r2SCAN+rVV10 run on Si(100)-(2×1), with one H on each dimer atom, after replacing 3.4 H per nm² by Br, removal of one surface atom as SiBr4(g), 1.18 nm² cell (remark: not checked against measurements; an upper bound) finished: removal energy (at the easiest site found, with any ligands taken from the surface) = 7.03 eV
r2SCAN+rVV10 run on Si0.5Ge0.5(100), with OH on each dimer's Si and H on its Ge, on alternate sides of the row, removal of one surface atom as Si(g), lateral cell area of 1.23 nm² (remark: not checked against measurements; an upper bound; one random arrangement of the alloy) finished: removal energy (at the easiest site found, with any ligands taken from the surface) = 6.33 eV
rev-vdW-DF2//r2SCAN+rVV10 run on (0001) surface of β-Si3N4 carrying 6.0 fluorine atoms and 6.0 NH groups per nm², following HF adsorption to a coverage of 5.3 nm⁻², removal of one surface atom as NH3(g), lateral cell area of 1.50 nm² (remark: not checked against measurements; a rebuilt layer, which a real surface needn't reach; an upper bound) finished: removal energy (at the easiest site found, with any ligands taken from the surface) = 0.84 eV
rev-vdW-DF2//r2SCAN+rVV10 run on initially bare W(110), after adsorbing 10.6 F per nm², removal of one surface atom as WF4(g), 0.85 nm² cell (remark: not checked against measurements; an upper bound) finished: removal energy (at the easiest site found, with any ligands taken from the surface) = 6.55 eV
r2SCAN+rVV10 run on initially bare bixbyite In2O3(111), after adsorbing 4.5 H per nm², removal of one surface atom as H2O(g), 1.78 nm² cell (remark: not checked against measurements; a rebuilt layer, which a real surface needn't reach; an upper bound; electrons probably enter the slab's conduction band, so it's sensitive to the cell and method) finished: removal energy (at the easiest site found, with any ligands taken from the surface) = 1.64 eV
RPBE//r2SCAN+rVV10 run on hydroxylated m-ZrO2(-111) (4.5 bridging OH/nm²) after adsorption of 3.0 HF/nm², removal of one surface atom as H2O(g), lateral cell area of 1.33 nm² (remark: not checked against measurements; a rebuilt layer, which a real surface needn't reach; an upper bound) finished: removal energy (at the easiest site found, with any ligands taken from the surface) = 0.52 eV
rev-vdW-DF2//r2SCAN+rVV10 run on slab of GaN(0001) passivated with OH on ¾ of its uppermost Ga atoms and H2O on the remaining ¼, at an added HF coverage of 1.0 per nm², removal of one surface atom as NH3(g), lateral cell area of 1.05 nm² (remark: not checked against measurements; an upper bound; the polar slab has an unscreened field; the starting surface has a lower form) finished: removal energy (at the easiest site found, with any ligands taken from the surface) = 1.43 eV
RPBE//r2SCAN+rVV10 run on bare Al(111) surface, removal of one surface atom as Al(g), lateral cell area of 0.83 nm² (remark: not checked against measurements; an upper bound) finished: removal energy (at the easiest site found, with any ligands taken from the surface) = 3.73 eV